DFT results

| formula | system | method | remark | complex binding energy (F_{O} (q = +1) + S_{O} (q = +6) → (F_{O}-S_{O}) (q = +7), energy cost of separating the pair) [eV] |
|---|---|---|---|---|
| monoclinic HfO2 | S replacing O complexed with F replacing O | r2SCAN | F_O–S_O(+7) is lower with its parts further apart; F_O–S_O(+7) may not be converged; the host may rearrange around S_O(+6); S_O(+6) may not be converged; a level of F_O–S_O may be missing | -0.99 |